We ran PBE on FeRuCo2Ni2 (Pm) (superlattice with a 1 + 1 repeat) and found that its volumetric mass density is 9.372 g/cc, its average nearest-neighbor distance is 2.507 Å, its lattice constant a is 4.405 Å, its b is 2.538 Å, its unit cell dimension c is 6.216 Å and its β (conventional cell) is 90.02 deg.